DFT results

LaBaHOF₂ (R-3m, no. 166) / HSE06 / calculated direct band gap 5.24 eV / calculated energy gap including spin-orbit interaction 4.92 eV
Nb₄TaS₄ (I4/m, no. 87), (110) surface plane / r²SCAN / γ_surf 0.92 J m⁻²
MnMgLa₂O₆ (P2₁/c, no. 14), (112) surface plane / r2SCAN+U / γ_surf 1.38 J m⁻²
AuCs₂H₂ (I4/mmm, no. 139), (210) surface plane / r2SCAN+rVV10 / γ_surf 0.27 J m⁻²
SnPt₂Sc₂Sb (P-4m2, no. 115), (110) surface plane / r²SCAN / vacuum work function 4.23 eV
GaCoSc (Pnma, no. 62), (101) surface plane / RPBE / adsorption energy of atomic nitrogen at the GGA-RPBE level -1.16 eV
Ta₂MnF₁₂ (R-3, no. 148) / optB86b-vdW / density ρ 5.01 g/cm3 / E_compound − E_competing phases -37 meV per atom
WO3 (R3c), ion: O, by: vacancy, directions: 3 / r2SCAN+U (on a learned potential's structures, which DFT didn't relax again where its forces were small, with any size correction from that potential's own relaxations) (remark: here with no correction for the supercell's size) / activation barrier for oxygen vacancy migration in three dimensions 0.40 eV
Ti5TaAlSnO (Pmn21), (010) surface / PBEsol / γ_surf 2.03 J m⁻²
WZnO₄ (P2/c, no. 13) / DD-r2SCANH with spin-orbit coupling / minimum direct energy gap less the fundamental gap with the dielectric-dependent hybrid DD-r²SCANH 0.04 eV
W₂CdCaO₈ (I-4, no. 82) / r²SCAN / formation enthalpy -2.46 eV/atom
PtCuBe4 (F-43m) / r²SCAN / density ρ 8.67 g/cm3 / E_compound − E_competing phases 12 meV per atom / cohesion energy 4.54 eV/atom / D(EF) 0.22 per eV per atom